First-principles data

1. reconstructed C54 TiSi2(001) slab with 5.1 O per nm² adsorbed, removal of one surface atom as TiO2(g), 1.57 nm² slab cell: r2SCAN+rVV10 (remark: not checked against measurements; a rebuilt layer, which a real surface needn't reach; an upper bound) removal energy (at the easiest site found, with any ligands taken from the surface) 7.59 eV
2. zinc blende AsGa (No. 216), gallium-site gold (Au_{Ga}), charge +1, spin 3/2, about C3v symmetry, nucleus: As with 4 Ga at 2.45 to 2.46 Å, 6.21 Å from the atom with the most spin, mean of 3 alike: PBEsol on HSE06 geometries (remark: the ground state is unsure; not a gapped ground state in this method) net spin on the atom (in its Voronoi cell) 0.035 electrons
3. antipolar orthorhombic (Pbca) ZrO2 with Y on 6.25% of the cation sites and V on 6.25% of the cation sites, stress-free, one quasi-random Zr28Y2V2O64 cell: PBEsol (remark: not checked against measurements) energy relative to the polar Pca21 phase 5.8 meV per formula unit
4. a 6-layer stack of WS2 in AbA BcB AbA CaC AbA BcB stacking, sites lettered from the bottom, anions in capitals: HSE06 on r2SCAN+rVV10 geometries (remark: not checked against measurements) computed band gap 1.65 eV
5. the aqueous cleavage of the Sc-N bond of ScF2(H2O)-NHSc(OH)2(H2O) (a cluster model of ScN) by H2O2 (keeping its O-O bond), 3 further explicit waters, etchant at 1 mol/L, a path on which the metal first binds the new group: ωB97M-V/C-PCM//B3LYP-D4 (remark: this method missed its lab check; the change with temperature is unreliable; the metal has fewer neighbors than in many solids, so may react far more easily than its film; the metal may hold too few waters; ωB97M-V's barriers on metals are below measured ones; forms with a further bridge, which can be much lower, were left out) log10 of the Eyring rate per bond in s⁻¹ (80 °C, 1 mol/L of etchant) 5.0
6. cubic AlSc (No. 221), tin diffusion by exchange with a vacancy, substitutional on the Al site, paired with V_Al: PBEsol on r2SCAN geometries (remark: not checked against measurements) solute-vacancy binding energy (positive if they attract) 0.18 eV
7. BN (F-43m), vanadium (V, which isn't a vacancy) on B's site, charge 0, spin 1, about Td symmetry, nucleus: B with 4 N at 1.56 Å, 3.61 Å from the atom with the most spin, mean of 6 alike: PBEsol on HSE06 geometries isotropic ¹¹B hyperfine coupling a 0.16 MHz, axial ¹¹B hyperfine coupling b (A∥ = a + 2b) 0.57 MHz, quadrupole coupling eQVzz/h of ¹¹B -0.05 MHz, net spin on the atom (in its Voronoi cell) 0.000 electrons
8. ninth transition state in the aqueous cleavage of the Si-N bond of SiF2-NH in the ring SiF2NH(SiH2NH)3 (a cluster model of silicon nitride) by water (helped by H3PO4), 3 further explicit waters, etchant at 1 mol/L, associative path; at this point: Si-N breaks: ωB97M-V/SMD//B3LYP-D4 Si-N Wiberg bond order (bond to the leaving group) 0.21, intrinsic atomic orbital charge on the central Si 1.95 e, intrinsic atomic orbital charge on the leaving N -0.99 e